{"formula": "N2NbTa", "sg": "No. 187", "case": "C-for-N substitution (C(N)), substituted fraction x = 1/18", "xc": "GGA-PBEsol", "lattice constant a [Å]": 2.958, "unit cell dimension c [Å]": 5.523, "avg. dopant–NN distance (6 neighbors) [Å]": 2.186, "per-atom volume change ΔV/V_0 [%]": 0.196}
{"formula": "HfOS5Sr2Zr", "sg": "No. 8", "xc": "MACE-MPA-0 (machine-learned potential)", "atomic volume [Å³ per atom]": 22}
{"formula": "Ga3TeSeS", "case": "sheet", "xc": "LDA", "E_vac − E_CBM [eV]": 4.1}
{"formula": "C2TaW", "sg": "No. 123", "xc": "LDA", "atomic volume [Å³ per atom]": 10}
{"formula": "Sb4Se3Te3", "sg": "P1", "case": "neutral O interstitial, 30-atom cell", "expt.": "undoped Sb2Se1.5Te1.5 (alloy): optical gap = 0.09 eV (optical properties)", "xc": "HSE06@PBE", "theoretical largest eigenvalue gap in the neighborhood of the Fermi level [eV]": 0.801, "theoretical HOMO-LUMO gap [eV]": 0.801}
{"formula": "nickel", "case": "neutral C interstitial (C(i)), 27-atom cell, μ_i = μ_i(pure element)", "xc": "MACE-MPA-0 (machine-learned potential)", "energy of formation [eV]": 0.5}
{"formula": "Ti2MoSi6", "sg": "C222", "case": "(001) surface, 19.4 Å film", "xc": "GGA-PBEsol", "DOS near E_F (about ±0.2 eV) [states/eV per atom]": 0.516}
{"formula": "Ge3Ni4SiTi4", "sg": "No. 6", "xc": "LDA", "DOS near E_F (about ±0.4 eV) [states/eV per atom]": 0.505, "ΔE_mix vs. Pnma TiNiGe and Pnma TiNiSi [meV atom⁻¹]": -0.656}
{"formula": "BaF4Sr", "sg": "No. 166", "case": "(11-20) surface plane, t_film = 8.6 Å", "xc": "GGA-PBEsol", "remark": "doubtful", "theoretical bandgap [eV]": 6.3}
{"formula": "elpasolite F6KRb2V", "xc": "GGA-PBEsol", "maximum site-projected spin moment [Bohr magnetons]": 1.799}
{"formula": "cubic titanium hydride", "case": "neutral C interstitial (C(i)), 48-atom cell, Ti-rich growth conditions", "xc": "r²SCAN", "energy of formation [eV]": 1.9}
{"formula": "MgO2Zn", "sg": "No. 31", "case": "(1 0 0) surface plane, t_film = 6.5 Å", "xc": "rigid-ion Morse (force field)", "surface energy σ [J m-2]": 1.3}
{"formula": "Al6Zn", "sg": "No. 166", "case": "Si-for-Al substitution (Si(Al)) (site 1 of 3), substituted fraction x = 1/24", "xc": "GGA-PBE", "DOS near E_F (about ±0.4 eV) [states/eV per atom]": 0.363}
{"formula": "CdZn2S3", "sg": "I-4m2", "case": "(100) surface, 3.9 Å film", "xc": "HSE06@PBE", "theoretical lowest direct bandgap [eV]": 3.376}
{"formula": "MoP2", "sg": "Cmc21", "case": "Sn substituting for P (4-fold site), 1 in 24", "xc": "GGA-PBE", "lattice constant a [Å]": 3.172, "lattice parameter b [Å]": 11.32, "unit cell dimension c [Å]": 5.044, "mean dopant–nearest-neighbour distance [Å]": 2.432, "per-atom volume change ΔV/V_0 [%]": 1.942}
{"formula": "AlInN2", "sg": "No. 160", "case": "neutral Al vacancy (V(Al)), 28-atom host supercell", "xc": "GGA-PBE", "average outward breathing displacement of the defect's nearest neighbours [Å]": 0.386, "maximum atomic displacement in the host lattice [Å]": 0.449}
{"formula": "rock-salt NaCl", "sg": "Fm-3m", "case": "(001) surface, 8.4 Å film", "expt.": "NaCl (Fm-3m): electron affinity = 0.5 eV (single crystal, from Ag vacuum threshold minus Ag contact barrier, internal photoemission threshold)", "xc": "GGA-PBE", "E_vac − E_CBM [eV]": 1.6}
{"formula": "β-germanium nitride", "sg": "No. 176", "case": "(0001) surface plane, t_film = 4.6 Å", "xc": "GGA-PBEsol", "theoretical bandgap [eV]": 0.4}
{"formula": "Pb8SSe3Te4", "sg": "No. 12", "case": "Bi-for-Te substitution (Bi(Te)) (site 2 of 2), 25% Bi doping", "xc": "GGA-PBEsol", "lattice constant a [Å]": 15.24, "lattice parameter b [Å]": 8.827, "unit cell dimension c [Å]": 7.655, "avg. dopant–NN distance (6 neighbors) [Å]": 3.186, "per-atom volume change ΔV/V_0 [%]": -0.515}
{"formula": "C3Pb3Si2", "sg": "No. 156", "case": "isolated sheet, number of layers: 1", "xc": "WC", "remark": "doubtful", "workfunction [eV]": 4.0}
{"formula": "Ru2SSb2Te", "sg": "No. 4", "xc": "GGA-PBE", "theoretical lowest direct bandgap [eV]": 0.782}
{"formula": "Ge3Sn", "sg": "No. 156", "case": "P-for-Sn substitution (P(Sn)), 25% P doping", "xc": "GGA-PBE", "DOS near E_F (about ±0.4 eV) [states/eV per atom]": 0.238}
{"formula": "Cd6S5Te", "sg": "P3m1", "case": "neutral Cd vacancy (site 3 of 6), 36-atom cell", "xc": "GGA-PBEsol", "remark": "doubtful: the moment doesn't fit the electron count, so bands are partly filled on this k-mesh", "total magnetic moment per cell [Bohr magnetons]": 1.111, "maximum site-projected spin moment [Bohr magnetons]": 0.143}
{"formula": "Al2SeS", "sg": "Pmn21", "xc": "r²SCAN", "theoretical bandgap [eV]": 2.1}
{"formula": "MoNiTiW", "sg": "No. 216", "xc": "EAM (force field)", "bulk elastic modulus [GPa]": 190}
{"formula": "Al3Si", "sg": "No. 194", "xc": "MACE-MPA-0 (machine-learned potential)", "formation energy [eV atom⁻¹]": 0.1}
{"formula": "Ga2LiSc2", "sg": "No. 127", "case": "Y-for-Sc substitution (Y(Sc)), substituted fraction x = 1/12", "xc": "rev-vdW-DF2", "remark": "doubtful: it includes the strain energy of another functional's geometry", "energy of substitution [eV]": 0.0}
{"formula": "Ge4NbTi", "sg": "No. 22", "case": "(1 1 0) surface plane, t_film = 8.7 Å", "xc": "GGA-PBE", "surface energy σ [J m-2]": 1.7}
{"formula": "magnesium germanium nitride", "sg": "No. 160", "case": "neutral interstitial Ge (Ge(i)), 28-atom cell, μ_i = μ_i(pure element)", "xc": "GGA-PBEsol", "energy of formation [eV]": 3.6}
{"formula": "TiZr3", "sg": "No. 44", "xc": "GGA-PBE", "atomic volume [Å³ per atom]": 22}
{"formula": "Au4F3N3", "sg": "No. 5", "xc": "GGA-PBE", "lowest q = 0 optical phonon frequency ν_opt (minus sign if imaginary) [cm-1]": -152.8}
{"formula": "As3Ga2In2Sb", "sg": "No. 160", "case": "(11-20) surface plane, t_film = 6.4 Å", "xc": "r²SCAN", "E_vac − E_CBM [eV]": 4.6}